Calculations on In3GaP3As in R3m (+2% biaxial strain in the (0001) plane, other dimensions held) with PBEsol yield a mean NN distance of 2.516 Å, a shortest P–neighbor distance in the first coordination shell of 2.372 Å and a maximum first-shell P–neighbour separation r_max of 2.568 Å.
With PBEsol, we obtain for tungsten molybdenum silicide (WMoSi4) in #12 ([100] axis strained by +2%, remaining dimensions unchanged) a mean NN distance of 2.609 Å, a shortest W–neighbor distance in the first coordination shell of 2.611 Å and a maximum first-shell W–neighbour separation r_max of 2.668 Å.
With PBEsol, we obtain for an ultrathin sheet of tungsten selenide (WSe2) a mean NN distance of 2.525 Å, a thickness between the outermost atoms of 3.351 Å, a unit-cell edge length a of 3.273 Å and an avg. NN distance at the Se site (3 neighbors) of 2.525 Å.
With PBEsol, we obtain for an ultrathin sheet of MoSeTe a mean NN distance of 2.579 Å, a thickness between the outermost atoms of 3.656 Å, a unit-cell edge length a of 3.382 Å, a lattice constant b of 5.838 Å and an avg. NN distance at the Mo site (8 neighbors) of 2.780 Å.
Calculations on scandium manganese tin carbide (ScMn5Sn2C2) in #139 (+1.5% (110) biaxial strain, out-of-plane dimension fixed) with PBE yield a mean NN distance of 2.245 Å, a shortest Mn–neighbor distance in the first coordination shell of 2.038 Å and a maximum first-shell Mn–neighbour separation r_max of 2.082 Å.
Calculations on indium gallium phosphide (InGa2P3) in #36 ([100] axis strained by +2%, remaining dimensions unchanged) with PBE yield a mean NN distance of 2.423 Å, a shortest Ga–neighbor distance in the first coordination shell of 2.386 Å and a maximum first-shell Ga–neighbour separation r_max of 2.435 Å.
Calculations on R-Nb2O5 in C2/m (+2% uniaxial strain along [100], other dimensions held) with PBEsol yield a mean NN distance of 1.868 Å, a shortest Nb–neighbor distance in the first coordination shell of 1.792 Å and a maximum first-shell Nb–neighbour separation r_max of 2.230 Å.
Calculations on anatase TiO2 in #141 (+1.6% (100) biaxial strain, out-of-plane dimension fixed) with r2SCAN yield a mean NN distance of 1.953 Å, a shortest O–neighbor distance in the first coordination shell of 1.945 Å and a maximum first-shell O–neighbour separation r_max of 2.021 Å.
With PBE+D3(BJ), we obtain for Ga2SeS in #187 ([1-100] axis strained by -2.4%, remaining dimensions unchanged) a mean NN distance of 2.399 Å, a shortest Se–neighbor distance in the first coordination shell of 2.441 Å and a maximum first-shell Se–neighbour separation r_max of 2.450 Å.
Calculations on intermetallic FeCo3Ni in #8 (-2.25% (001) biaxial strain, out-of-plane dimension fixed) with PBEsol yield a mean NN distance of 2.397 Å, a shortest Co–neighbor distance in the first coordination shell of 2.395 Å and a maximum first-shell Co–neighbour separation r_max of 2.471 Å.
With PBEsol, we obtain for a sheet of SnCdSSe (+0.8% biaxial strain in its plane) a mean NN distance of 2.555 Å, a thickness between the outermost atoms of 2.698 Å, a shortest Cd–neighbor distance in the first coordination shell of 2.489 Å and a maximum first-shell Cd–neighbour separation r_max of 2.594 Å.
Calculations on lithium titanium molybdenum oxide (Li2TiMoO6) in #146 (+3% (11-20) biaxial strain, out-of-plane dimension fixed) with PBE yield a mean NN distance of 1.867 Å, a shortest Mo–neighbor distance in the first coordination shell of 1.791 Å and a maximum first-shell Mo–neighbour separation r_max of 1.803 Å.
With PBEsol, we obtain for tantalum niobium oxide (TaNbO5) in #11 (under +1.12% shear between [100] and [010]) a mean NN distance of 1.888 Å, a shortest Ta–neighbor distance in the first coordination shell of 1.875 Å and a maximum first-shell Ta–neighbour separation r_max of 2.194 Å.
Calculations on intermetallic CaMg2Bi2 in #164 ([11-20] axis strained by -4.5%, remaining dimensions unchanged) with PBEsol yield a mean NN distance of 2.925 Å, a shortest Bi–neighbor distance in the first coordination shell of 2.858 Å and a maximum first-shell Bi–neighbour separation r_max of 3.263 Å.
Calculations on cesium tantalum oxide (Cs3TaO8) in #121 (+3% (110) biaxial strain, out-of-plane dimension fixed) with r2SCAN yield a mean NN distance of 1.937 Å, a shortest Ta–neighbor distance in the first coordination shell of 2.014 Å and a maximum first-shell Ta–neighbour separation r_max of 2.070 Å.
Calculations on rubidium lutetium selenide (RbLuSe2) in #166 (under +4.5% shear between [11-20] and [1-100]) with PBE yield a mean NN distance of 2.964 Å, a shortest Lu–neighbor distance in the first coordination shell of 2.819 Å and a maximum first-shell Lu–neighbour separation r_max of 2.883 Å.
Calculations on intermetallic LiAu6Cd in #123 (under +3% shear between [110] and [001]) with PBEsol yield a mean NN distance of 2.808 Å, a shortest Li–neighbor distance in the first coordination shell of 2.787 Å and a maximum first-shell Li–neighbour separation r_max of 2.870 Å.
Calculations on LiSb2 in P21/m (on the lattice of MgSb2) with PBEsol yield a mean NN distance of 2.867 Å and an avg. NN distance at the Li site (6 neighbors) of 3.001 Å.
Calculations on hafnium zirconium tin sulfide (HfZrSnS6) in #156 (+2% (0001) biaxial strain, out-of-plane dimension fixed) with PBE+D3(BJ) yield a mean NN distance of 2.575 Å, a shortest Zr–neighbor distance in the first coordination shell of 2.572 Å and a maximum first-shell Zr–neighbour separation r_max of 2.573 Å.
With r2SCAN, we obtain for Ga3AsSb2 in I-4m2 (on the lattice of In3AsSb2) a mean NN distance of 2.759 Å and an avg. NN distance at the Ga site (4 neighbors) of 2.777 Å.
Calculations on calcium manganese oxide (CaMnO2) in #12 (-2.4% (001) biaxial strain, out-of-plane dimension fixed) with PBE yield a mean NN distance of 2.257 Å, a shortest Mn–neighbor distance in the first coordination shell of 2.234 Å and a maximum first-shell Mn–neighbour separation r_max of 2.247 Å.
With PBE, we obtain for intermetallic MnRuCo2Sn2 in #164 (cell parameters taken from MnRuCo2Ge2) a mean NN distance of 2.485 Å and an avg. NN distance at the Sn site (11 neighbors) of 2.628 Å.
With PBEsol, we obtain for Si7C in P-43m (+1.6% biaxial strain in the (111) plane, other dimensions held) a mean NN distance of 2.141 Å, a shortest Si–neighbor distance in the first coordination shell of 2.014 Å and a maximum first-shell Si–neighbour separation r_max of 2.353 Å.
Calculations on intermetallic LuMn5 in #191 (cell parameters taken from LuNi5) with PBE yield a mean NN distance of 2.482 Å and an average distance from the Mn site to its first coordination shell of 2.421 Å.
With PBE+D3(BJ), we obtain for Sn5S3Se7 in #8 (under +2.25% shear between [010] and [100]) a mean NN distance of 2.653 Å, a shortest Se–neighbor distance in the first coordination shell of 2.694 Å and a maximum first-shell Se–neighbour separation r_max of 2.748 Å.
With rev-vdW-DF2, we obtain for Sn2CdGeO4 in #8 (cell parameters taken from MgSn2GeO4) a mean NN distance of 2.121 Å and an avg. NN distance at the Cd site (4 neighbors) of 2.309 Å.
Calculations on AlGaSeO6 in #113 (cell parameters taken from GaAlTeO6) with PBE yield a mean NN distance of 1.900 Å and an avg. NN distance at the Se site (6 neighbors) of 1.878 Å.
With r2SCAN, we obtain for tantalum oxide (Ta2O5) in #8 (under +3% shear between [010] and [001]) a mean NN distance of 1.936 Å, a shortest Ta–neighbor distance in the first coordination shell of 1.861 Å and a maximum first-shell Ta–neighbour separation r_max of 2.378 Å.
Calculations on hafnium zirconium carbide (HfZrC2) in #166 (under +4.5% shear between [1-100] and [0001]) with PBE yield a mean NN distance of 2.285 Å, a shortest C–neighbor distance in the first coordination shell of 2.280 Å and a maximum first-shell C–neighbour separation r_max of 2.376 Å.
Calculations on h-BN in #194 ([11-20] axis strained by +1.6%, remaining dimensions unchanged) with rev-vdW-DF2 yield a mean NN distance of 1.453 Å, a shortest B–neighbor distance in the first coordination shell of 1.453 Å and a maximum first-shell B–neighbour separation r_max of 1.464 Å.
Calculations on a sheet of SnIn2Te4 with LDA yield a mean NN distance of 2.933 Å, a thickness between the outermost atoms of 10.51 Å, a unit-cell edge length a of 4.230 Å and an avg. NN distance at the In site (6 neighbors) of 2.989 Å.
Calculations on Al4MgZnO8 in F-43m (+2% biaxial strain in the (111) plane, other dimensions held) with PBE yield a mean NN distance of 1.959 Å, a shortest Al–neighbor distance in the first coordination shell of 1.949 Å and a maximum first-shell Al–neighbour separation r_max of 1.971 Å.